Simulation summary

Li5PS (space group P4/mmm, No. 123), +0.8% uniaxial strain along [001]; PET-MAD-S 1.6+D3(BJ) (machine-learned potential); volume 13.8 Å³/atom
K2BaMnBr6 (space group P-3m1, No. 164); DFT (PBEsol); highest zone-centre vibration of the computed cell 186.7 cm⁻¹; largest spin moment on one atom 4.468 μB